Computed values

r²SCAN run on GeCrTe₃ (R3̄), ultrathin sheet, 2 layers thick finished: net moment = 0.6 μB per atom
GGA-PBEsol run on Cu₄Mn₂SnPtS₈ (Amm2) finished: net moment = 0.4 μB per atom
r²SCAN run on NaCl-type ErP (remark: not the ground state) finished: net moment = 1.5 μB per atom
GGA-PBEsol run on L12 Fe₃Ge, (111) face, 10.5 Å slab finished: net moment = 1.7 μB per atom
GGA-PBE run on RuPt2RhNi2 (C2) finished: net moment = 0.3 μB per atom
GGA-PBE run on La2ScFeO6 (P-6m2), (11-20) surface, 3.8 Å film (remark: not the ground state) finished: net moment = 0.3 μB per atom
r²SCAN run on MgMnZn₂Cl₈, ultrathin sheet finished: net moment = 0.4 μB per atom
LDA run on RhCo, (001) film, about 8 Å thick ({10-11} on the underlying hexagonal axes), with Ru for the outermost Co finished: net moment = 0.3 μB per atom
vdW-DF-cx run on rock-salt NiO (remark: not the ground state) finished: net moment = 0.7 μB per atom
GGA-PBEsol run on PaBr4 (I41/amd), (101) surface, 5.9 Å film finished: net moment = 0.2 μB per atom
PW91 run on bcc Fe, (110) face, 8.0 Å slab finished: net moment = 2.4 μB per atom
GGA-PBEsol run on FeNi2Zn (Pmmm), (110) surface, 4.1 Å film finished: net moment = 1.0 μB per atom